First-principles data

Q: What does G0W0@ωB97X-D3(BJ)//ωB97X-D3(BJ) give for gaseous SnCl3(acac) (name: (acetylacetonato)trichlorotin) (remark: not checked against measurements)?
A: The IE of occupied level 14, numbered from the top with degenerate levels merged is 15.1 eV, the IE of occupied level 15, numbered from the top with degenerate levels merged is 15.6 eV, the IE of occupied level 16, numbered from the top with degenerate levels merged is 15.8 eV, the IE of occupied level 17, numbered from the top with degenerate levels merged is 15.9 eV, the IE of occupied level 18, numbered from the top with degenerate levels merged is 16.3 eV and the IE of occupied level 19, numbered from the top with degenerate levels merged is 17.3 eV.

Task: estimate the G0W0@ωB97X-D3(BJ)//ωB97X-D3(BJ) result for gaseous SnCl3(O2CH) (name: trichloro(formato)tin) (remark: not checked against measurements).
Answer: IE of occupied level 14, numbered from the top with degenerate levels merged 21.9 eV, IE of occupied level 15, numbered from the top with degenerate levels merged 25.2 eV, IE of occupied level 16, numbered from the top with degenerate levels merged 25.9 eV, IE of occupied level 17, numbered from the top with degenerate levels merged 31.9 eV and IE of occupied level 18, numbered from the top with degenerate levels merged 35.1 eV